transition-state theory on optB88-vdW//r²SCAN+rVV10 gives the reaction [C4H7O]* + Ru(tmm)(CO)3 → [C4H7O]Ru(tmm)(CO)2* + CO (Ru(tmm)(CO)3 = tricarbonyl(trimethylenemethane)ruthenium) at a full inhibitor layer of butanal (bound by butanal → C4H7O* + H*; 3.8 per nm²) on bare (001) face of TiSi2 in the C54 structure (Strukturbericht notation) (1.57 nm² cell, gas at 10 Pa) (remark: not checked against measurements; the slab has a lower form; with estimated vibrations) an Ea,des of the gaseous product at 250 °C (Arrhenius) of 0.89 eV and a log10(k_des/s⁻¹) of the gaseous product at 250 °C of 7.1.